Computed values

Task: estimate the GGA-PBEsol result for the (100) surface of WGeSi (space group C2/m) (4.1 Å film).
Answer: vacuum work function 4.79 eV

Q: What does RPBE give for a (100) thin film of Pt₂GeSi (~8 Å slab cut parallel to {110} of the tetragonal parent structure, with Pd occupying the outermost Ge sites)?
A: The vacuum work function is 4.76 eV.